Simulation summary

magnesium manganese uranium oxide MgMnUO6 (P4_2nm) | r2SCAN+U | saturation magnetic polarisation J_s: 0.34 T
francium sodium uranium chloride Fr2NaUCl6 (Fm-3m) | r2SCAN+U | saturation magnetic polarisation J_s: 0.10 T
nickel indium silicide Ni15In4Si (P4/mmm) | r²SCAN | saturation magnetic polarisation J_s: 0.18 T | spin polarization at the Fermi level: -67 %
Sc8RuSn2 (Immm) | r²SCAN | saturation magnetic polarisation J_s: 0.22 T | spin polarization at the Fermi level: 37 %
RbPtF6 (P-1) | r²SCAN | saturation magnetic polarisation J_s: 0.093 T
LiEuS2O8 (P-4n2) | r²SCAN | saturation magnetic polarisation J_s: 0.39 T
Fe-Ni-Rh compound FeNi2Rh (I4/mmm) | r²SCAN | saturation magnetic polarisation J_s: 1.35 T | spin polarization at the Fermi level: -18 %
manganese palladium telluride MnPd9Te2 (P4/mmm) | r²SCAN | saturation magnetic polarisation J_s: 0.28 T | spin polarization at the Fermi level: -10 %
Pa3SiN6 (Cmc2_1) | r²SCAN | saturation magnetic polarisation J_s: 0.086 T
barium indium gallium oxide Ba3InGa2O8 (C2/m) | r²SCAN | saturation magnetic polarisation J_s: 0.053 T
Ni-Rh-Pt compound Ni3Rh3Pt2 (Pmmm) | r²SCAN | saturation magnetic polarisation J_s: 0.65 T | spin polarization at the Fermi level: -29 %
rubidium potassium manganese bromide RbK2MnBr6 (P2_1/c) | r2SCAN+U+rVV10 | saturation magnetic polarisation J_s: 0.14 T
strontium silver manganese chloride SrAg2MnCl6 (R-3) | r2SCAN+U+rVV10 | saturation magnetic polarisation J_s: 0.23 T
Fe-Ni compound Fe7Ni2 (P-3m1) | r²SCAN | saturation magnetic polarisation J_s: 2.38 T | spin polarization at the Fermi level: -52 %
CdWF6 (C2/m) | r2SCAN+U+rVV10 | saturation magnetic polarisation J_s: 0.21 T
Al2Ir2Ni2MnTi (P-4m2) | r²SCAN | saturation magnetic polarisation J_s: 0.53 T | spin polarization at the Fermi level: 12 %
Co2YSiP (I4mm) | r²SCAN | saturation magnetic polarisation J_s: 0.21 T | spin polarization at the Fermi level: 15 %
rubidium copper mercury fluoride Rb4Cu3HgF12 (Im-3m) | r²SCAN | saturation magnetic polarisation J_s: 0.12 T | spin polarization at the Fermi level: -100 %
manganese iridium oxide MnIrO4 (I4_1md) | r2SCAN+U | saturation magnetic polarisation J_s: 0.39 T | spin polarization at the Fermi level: 47 %
potassium lanthanum neptunium sulfide K4LaNp3S8 (R-3m) | r2SCAN+rVV10 | saturation magnetic polarisation J_s: 0.32 T
W-Mo-Cr compound WMo2Cr3 (Cmmm) | r²SCAN | saturation magnetic polarisation J_s: 0.073 T | spin polarization at the Fermi level: -12 %
NpGe2F8 (C2/m) | r2SCAN+rVV10 | saturation magnetic polarisation J_s: 0.22 T
potassium yttrium protactinium sulfide KYPaS4 (Imma) | r2SCAN+rVV10 | saturation magnetic polarisation J_s: 0.056 T
AgMg2WO6 (P1) | r²SCAN | saturation magnetic polarisation J_s: 0.10 T
strontium europium aluminum germanide SrEu2Al2Ge4 (C2/m) | r²SCAN | saturation magnetic polarisation J_s: 0.77 T | spin polarization at the Fermi level: 75 %
Hf-Ru-Ir compound Hf4Ru3Ir (I4/mmm) | r²SCAN | saturation magnetic polarisation J_s: 0.029 T | spin polarization at the Fermi level: 15 %
cesium nickel bromide Cs2NiBr5 (I4mm) | r2SCAN+U+rVV10 | saturation magnetic polarisation J_s: 0.041 T
uranium tungsten oxide UWO5 (P222_1) | r2SCAN+U | saturation magnetic polarisation J_s: 0.059 T
C16H20Br6N6O2Re (P-1) | r2SCAN+rVV10 | saturation magnetic polarisation J_s: 0.057 T
Zr-Co-Ni-Al compound ZrCoNiAl (F-43m) | r²SCAN | saturation magnetic polarisation J_s: 0.41 T | spin polarization at the Fermi level: 91 %
scandium plutonium fluoride ScPuF6 (Fm-3m) | r²SCAN | saturation magnetic polarisation J_s: 0.36 T
Ag2CuPuO6 (C2/m) | r2SCAN+U | saturation magnetic polarisation J_s: 0.089 T | spin polarization at the Fermi level: 89 %